First-principles data

Formula, Space group, Theory, Volume [Å³/atom]
orthorhombic NbNiOs, Amm2, r2SCAN meta-GGA, 14.3
PbB2Se4, I422, r2SCAN meta-GGA, 22.4
trigonal InTe2, P-3m1, r2SCAN meta-GGA, 30.6
Dy5Tl4, P63/mcm, r2SCAN meta-GGA, 27.5